DFT results

- Fe4Co3 in R-3m, (0001) facet, thickness t = 17.0 Å: v2-sregTM work function 4.05 eV
- Zr4N5, thin (100)-oriented layer, thickness ~11 Å, O replacing the outermost N atoms: DFT-LDA work function 1.61 eV
- Pt4CuSn in C2/m, (100) facet, thickness t = 4.4 Å: HSE03+SOC work function 5.07 eV
- Mn4Co3Ni in I4/mmm, (100) surface, 4.0 Å film: HSE12 work function 3.86 eV
- SmNi2Ge2 in I4/mmm, (100) facet, thickness t = 4.1 Å: HSE work function 3.82 eV
- NbMo2Al8, thin (100)-oriented layer, thickness ≈ 14 Å, indices referred to the ordered cell, Ti substituted for the outermost Al: GGA-PBEsol work function 3.80 eV
- MgScPt in Pnma, (001) facet, thickness t = 16.5 Å: v2-sregTM work function 3.46 eV
- HfZrCoSi2 in C2/m, (010) facet, thickness t = 3.8 Å: GGA-PBEsol work function 4.34 eV
- ScNiGa2 in Cmcm, (010) facet, thickness t = 14.2 Å: GGA-PBEsol work function 3.53 eV
- Ti4In3, thin (0001)-oriented layer, ~12 Å thick ({0001} of the parent hexagonal lattice): HSE work function 4.29 eV
- CsAgBiCl6 in C2, (100) facet, thickness t = 10.7 Å: r2SCAN+rVV10 (remark: doubtful: the cells may differ in a second way, such as a distortion that only some of them made, so their differences needn't come from the stated change) work function 6.33 eV
- Zr4TaC4 in I4/m, (100) facet, thickness t = 10.9 Å: r²SCAN work function 3.22 eV
- MoRh3Al2 in P4/mmm, (110) facet, thickness t = 8.1 Å: GGA-PBEsol work function 4.76 eV
- LaBi2Sb2 in Cmcm, (001) surface, 9.5 Å film: r²SCAN work function 3.95 eV
- YSc2Al6 in P6/mmm, (10-10) surface, 6.7 Å film: HSE work function 4.45 eV
- Sc3TeSe in P21/m, (010) surface, 7.8 Å film: r²SCAN work function 3.40 eV